When CsKNbSeS2 in P-1 is calculated with r2SCAN+rVV10, the m_e* is 1.80 m₀.
When La3MgIn2 in P4/mmm is calculated with r2SCAN meta-GGA, the ε″ (interband, 0.5 eV) is 27, the ε″ (interband, 0.75 eV) is 33, the ε″ (interband, 1 eV) is 45, the ε″ (interband, 1.25 eV) is 40, the ε″ (interband, 1.5 eV) is 29 and the ε″ (interband, 2 eV) is 22.